Computed values

## Si-I, (311) surface, 9.8-Å-thick slab passivated with hydrogen
r2SCAN meta-GGA results
surface formation energy with respect to the bulk and H2 molecules: 0.386 J m-2